Calculated properties

formula  case  method  remark  vacancy-assisted diffusion activation energy measured from the Ir self-diffusion value (difference of migration barriers, less the binding to the vacancy) [eV]
Si substituted at the Ir position in non-crystalline Ir$_{45}$Ta$_{55}$  averaged over sites  RPBE on r2SCAN geometries  the same calculation in r2SCAN missed its lab check; a learned potential made the glass; only 1 site gave a value; sites were chosen for an easy hop of the host's atom  -0.39